Task: estimate the DFT-HSE06 result for substitutional cadmium on the silicon site in zinc-blende Si₀.₅Ge₀.₅ (an ordered alloy, charge -1, spin 1/2, about Cs symmetry, nucleus: Ge with 4 Si at 2.39 to 2.40 Å, 3.79 Å from the atom with the most spin) (remark: sensitive to the k-mesh).
Answer: Voronoi spin population of the atom 0.031 electrons, local s-channel spin population (PAW-sphere projection) 0.002 electrons, p-projected spin magnetization within the atom's PAW sphere 0.018 electrons and Nd↑ − Nd↓ in the atom's PAW sphere 0.001 electrons

Q: What does HSE06 on r²SCAN geometries give for a Ga atom (bonded to 5 O at 1.87 to 2.01 Å) in a-InGaZnO (In:Ga:Zn = 2:3:1) (defect-free, melt-quenched sample 3) (remark: such values missed their lab check; a learned potential made the glass)?
A: The gallium-71 quadrupolar coupling C_Q is -7.7 MHz.

Task: estimate the transition-state theory on HSE06-D3(BJ)//r²SCAN+rVV10 with a ωB97M-V cluster correction result for the reaction N-H* + Ti(OMe)4 → N-Ti(OMe)3* + MeOH (first ligand exchange) on β-Si3N4(0001) with 6.0 NH2 and 6.0 NH per nm² (1.50 nm² cell) (remark: r2SCAN+rVV10 missed its lab check on barriers; the products lie above the transition state).
Answer: log10 surface reaction rate constant (s⁻¹, from the adsorbed state, 100 °C) 4.6, log10 surface reaction rate constant (s⁻¹, from the adsorbed state, 200 °C) 6.4, log10 surface reaction rate constant (s⁻¹, from the adsorbed state, 300 °C) 7.6 and log10 surface reaction rate constant (s⁻¹, from the adsorbed state, 400 °C) 8.5

Q: What does r²SCAN+rVV10 give for a single Cu adatom on the Al(111) surface whose outermost layer is one-quarter Ge (remark: this method missed its lab check on metal adatoms; the adatom is metastable, as it's lower once it enters or rearranges the surface; the added element's arrangement is assumed)?
A: The Eb of the adatom relative to the free atom (negative = bound) is -3.087 eV.

Q: What does PBE0-D3(BJ)/SMD//B3LYP-D4 give for aqueous HF₂⁻ etching of the Si-O bond of Si(CH₃)₂-O in the ring cluster Si(CH₃)₂O(SiH₂O) (model of a low-k organosilicate dielectric) (3 additional explicit water molecules, 1 M etchant, associative mechanism) (remark: this method missed its lab check)?
A: The Δ‡G at 25 °C (greatest increase from the reactants or any preceding local minimum) is 38.5 kJ/mol and the decadic logarithm of the Eyring–Polanyi rate per bond in s⁻¹ at 25 °C with etchant at 1 mol dm⁻³ is 6.1.

Q: What does r²SCAN on HSE06 geometries give for substitutional antimony on the nitrogen site in AlN (charge +3, spin 3/2, about C3v symmetry, nucleus: N with 4 Al at 1.82 to 1.91 Å, 3.42 Å from the atom with the most spin, mean of 3 alike) (remark: the ground state is unsure; in a test radical the isotropic part was over 25% off the all-electron value)?
A: The isotropic ¹⁴N hfcc is 2.45 MHz and the ¹⁴N dipolar HFCC A_dip (A∥ = A_iso + 2A_dip) is 1.05 MHz.

Task: estimate the DFT-HSE06 result for hafnium substituted for molybdenum in a stack of amorphous Al₂O₃ sandwiched between Mo(110) electrodes with 6.2 extra oxygen atoms per square nanometer (interface 1, first electrode layer from the oxide, 6 molybdenum and 3 oxygen neighbours, N = 8.9×10¹³ cm⁻²) (remark: one site in one model; only its sign was checked against measurements).
Answer: electron barrier shift (positive for an increase in effective work function) -0.03 eV

Q: What does r²SCAN+rVV10 give for the reaction O-H* + ZnCl2 → O-ZnCl* + HCl (first ligand exchange) on hydroxylated monoclinic HfO₂(1̄11), with 2.3 terminal OH and 2.3 bridging OH per nm² (computational cell spanning 1.31 nm^2)?
A: The saddle-point distance R(H···Cl) of the bond formed in the reaction is 1.30 angstrom, the saddle-point distance R(Zn···O) of the bond formed in the reaction is 1.81 angstrom, the TS bond length of the scissile O-H bond is 2.47 angstrom, the TS bond length of the scissile Zn-Cl bond is 2.95 angstrom and the lower bound for the imaginary frequency ν‡ at the saddle point is 279 cm⁻¹.

Q: What does rev-vdW-DF2 give for gaseous Er2(OtBu)2(C5H5)4 (from the crystal, s.g. P21/c, 2 f.u./primitive cell)?
A: The dipole moment is 0.00 D, the lowest harmonic vibrational wavenumber is 39 cm⁻¹, the d_avg(Er–O) is 2.255 angstrom, the d_avg(Er–C) is 2.666 angstrom and the average Er-Er separation across bridges is 3.482 angstrom.

Q: What does RPBE on rescaled rev-vdW-DF2 geometries give for outward migration of F at the tetragonal MoSi₂(110) surface with mixed Mo/Si termination (the most weakly bound atom of an adsorbed layer of 9.3 F atoms/nm² (5 per cell), with the others left on the surface, from its most stable site 2.15 to 4.3 Å deep to that on the surface) (remark: not checked against measurements; metastable, as a structure with a displaced host atom lies lower; a lower route may have been missed; the saddle leads to a state with another adatom moved; not the effective barrier, as the route passes a lower minimum that would trap the atom)?
A: The energy of the saddle point relative to the starting site, without zero-point energy is -0.02 eV.

Q: What does PBEsol on r²SCAN geometries give for the recoil ejection of Si from the surface of OH-bearing amorphous SiO₂, rearranged (kick along the outward normal to the Si atom and not to its ligands, which has 4 Si-O bonds to the surface or its ligands and lies 2.57 Å below the highest atom, 1.45 nm² cell at 0 K) (remark: not checked against measurements; a learned potential made the glass)?
A: The energy required to fully detach neutral Si without re-optimisation of any atomic positions is 21.32 eV.

Q: What does PBEsol on r²SCAN geometries give for one impact of a neutral 25 eV Ar atom on Si(100)-(2×1):H (one H per dimer atom) after exchange of 6.8 H per nm² for F (θ = 0°, impact point 0.1 Å from the uppermost Si atom, impact parameter 0.59 Å to an F at +1.5 Å and 0.10 Å to an Si at 0 Å relative to the top, Ts = 0 K, at the instant of maximum projectile force) (remark: not checked against measurements; one trajectory, not a mean)?
A: The potential energy change ΔE_pot from the resting slab and far-off projectile is 8.11 eV.

Q: What does DFT-r2SCAN give for substitutional titanium on the zirconium site neighboring substitutional nitrogen on the oxygen site in monoclinic ZrO₂ in P2₁/c, monoclinic (charge -1, on the O site with 4 Zr at 2.15 to 2.27 Å, atom: N with 1 Ti at 1.94 Å and 3 Zr at 2.17 to 2.29 Å, part of the defect)?
A: The net Bader charge on N in the ground state is -1.58 e.

Q: What does transition-state theory on rev-vdW-DF2//r²SCAN+rVV10 give for the etch step Br2(g) → Br (on a further Ge and a further Ge) + Br (on a further H), with the surface's Ge-Ge and Ge-H parted, which frees HBr (the first reaction of Br2 near the Ge-Ge back bond of (*Ge)(*GeH)2GeH) on Ge(110), with one H on each top Ge atom (1.36 nm² cell) (remark: r2SCAN+rVV10 missed its lab check on barriers; another bond may react more easily)?
A: The log10 of the reaction rate per free site in s⁻¹ from the gas phase at 1 Torr and 25 °C is -1.1, the log10 of the reaction rate per free site in s⁻¹ from the gas phase at 1 Torr and 250 °C is 0.1, the log10 of the reaction rate per free site in s⁻¹ from the gas phase at 1 Torr and 600 °C is 0.9, the log10 of the elementary-step rate constant in s⁻¹ from the adsorbed state at T = 25 °C is 2.8, the log10 of the elementary-step rate constant in s⁻¹ from the adsorbed state at T = 250 °C is 6.7 and the log10 of the elementary-step rate constant in s⁻¹ from the adsorbed state at T = 600 °C is 8.8.

Q: What does HSE06 on r²SCAN geometries give for an O atom (bonded to 2 In and 1 Zn; 3.18 Å from the defect) at interstitial H (charge -1; as H on metal; nearest metals Zn at 1.6 Å, Zn at 1.7 Å, In at 3.1 Å, In at 3.4 Å and Zn at 3.4 Å) in amorphous In-Ga-Zn oxide (In:Ga:Zn = 5:1:6) (remark: such values missed their lab check; a learned potential made the glass; usually not the lowest form at this charge; includes a lasting rearrangement of the glass)?
A: The ¹⁷O C_Q is 4.56 MHz.

Q: What does harmonic transition-state theory on rev-vdW-DF2 give for Si₂H₆* → 2 SiH₃* on mixed Ni/Si-terminated NiSi(111) with 8.6 CO/nm² preadsorbed (periodic surface cell of 1.16 square nanometres) (remark: this method missed its lab check on clean surfaces' barriers; the saddle has no imaginary mode on a rigid slab; the surface itself rearranges; the layer rearranges into a higher form than its reference, and a lower one may exist; DFT didn't follow the whole path)?
A: The log10 of the unblocked reaction probability per gas-surface encounter at 300 °C (no blocking by the layer) is -20.0.

Q: What does RPBE at r²SCAN's lattice give for Si on Sb's site next to a vacancy of Sb in zinc-blende GaSb in F-43m (charge +2, Cs symmetry, local vibrational mode: the highest of 3, mainly a stretch of Ga-Si)?
A: The harmonic wavenumber for a supercell of 64 lattice sites with single-k-point sampling is 382 cm⁻¹.

Task: estimate the LAK on r²SCAN geometries result for an In atom (bonded to 6 O; 2.69 Å from the defect) at interstitial H (charge +1; as a hydroxyl; nearest metals Zn at 2.5 Å, In at 2.7 Å, In at 2.8 Å, In at 2.8 Å and In at 3.4 Å) in amorphous In-Ga-Zn oxide (In:Ga:Zn = 10:1:1) (remark: such values missed their lab check, which had only other elements; a learned potential made the glass).
Answer: ¹¹⁵In nuclear quadrupole coupling constant (C_Q) -354 MHz

Task: estimate the RPBE ΔSCF on r²SCAN+rVV10 geometries result for a Cl atom (bonded to Ti of the surface; one of 3 alike) of reacted PCl3 (split into P (on Si and Ti) and 3 × Cl (on Ti)) on bare (001) surface of C54-TiSi₂ (0.64 nm⁻² coverage) (remark: not checked against measurements; the thin slab distorts; the surface is metastable, as it has a lower form; other products may be lower).
Answer: BE(Cl 2p3/2) + Φ(adsorbate-free surface) − BE(Cl 2p3/2, Cl bonded to P in PCl₃ gas) -4.76 eV

Q: What does LC-ωPBE-D3(BJ)/SMD//B3LYP-D4 with no outer waters and a literature proton hydration energy give for the aqueous equilibrium [Cd(C2HO4)(H2O)5]⁺ ⇌ [Cd(C2O4)(H2O)4] + H2O + H⁺ (ligand, in any protonation state: oxalate) (remark: the same calculation in ωB97M-V/SMD missed its lab check; the method's mean absolute error on like measurements is 4.1 log units)?
A: The pK_a at 25 °C is 0.9.

Q: What does RPBE + transition-state theory with a kT/h prefactor give for a Si dangling bond bonded to three C atoms near the interface between nitrided SiO₂ and the polar faces of 4H-SiC (0.7 Å into the 4H-SiC from interface 1, the Si face, (0001), of 4H-SiC against nitrided SiO2, total charge 0, reaction: Si-F + H2O → Si-OH + HF) (remark: one path at one site in one model; an end point may not be fully relaxed; not checked against measurements)?
A: The log10(k_rev/s⁻¹) with zero-point energy correction at 125 °C is -9.0 and the log10(k_rev/s⁻¹) with zero-point energy correction at 400 °C is 0.2.

Task: estimate the G0W0@ωB97X-D3(BJ)//ωB97X-D3(BJ) result for gaseous InH2(OMe) (name: dihydrido(methoxo)indium) (remark: not checked against measurements).
Answer: ionisation energy of occupied level 8, counted from the highest, degenerate levels grouped 21.4 eV, ionisation energy of occupied level 9, counted from the highest, degenerate levels grouped 24.9 eV and ionisation energy of occupied level 10, counted from the highest, degenerate levels grouped 29.7 eV

Task: estimate the HSE06 on r²SCAN geometries result for an In atom (neighbours O at 2.13, 2.14, 2.14, 2.17 and 2.21 Å; nearest metal In at 3.00 Å; 2.62 Å from the defect) at an O vacancy holding one H (charge 0; as H on metal; the missing O was bonded to 3 In; nearest metals Ga at 2.0 Å, In at 2.3 Å, In at 2.3 Å, In at 2.6 Å and In at 3.7 Å) in a-InGaZnO (In:Ga:Zn = 4:1:1) (remark: not checked against measurements; a learned potential made the glass; the structure isn't a minimum in HSE06; it may ionize in a larger cell; this method's Ga and In couplings were 30 to 70% too small in two measured radicals; the isotropic part lacks core polarization; this form is never the stable one in HSE06).
Answer: isotropic ¹¹⁵In HFCC 135 MHz, smallest-magnitude eigenvalue of the In-115 hyperfine matrix 123 MHz, middle eigenvalue of the In-115 hyperfine matrix (ordered by magnitude) 124 MHz and ¹¹⁵In hyperfine interaction along the principal axis of strongest coupling 158 MHz

Task: estimate the harmonic transition-state theory on r²SCAN+rVV10//rev-vdW-DF2 result for the reaction Si2H6* → SiH3SiH2* + H* on Mo(110) precovered with 2.3 acac per nm² (1.75 nm² cell, acac: acetylacetonate) (remark: the same calculation in rev-vdW-DF2 missed its lab check on clean surfaces' barriers; it may split as it lands; the layer has a lower arrangement that the search missed; further bonds break past the saddle).
Answer: log10 kf(200 °C) in s⁻¹ 13.0, log10 kf(300 °C) in s⁻¹ 13.1 and log10 kf(400 °C) in s⁻¹ 13.1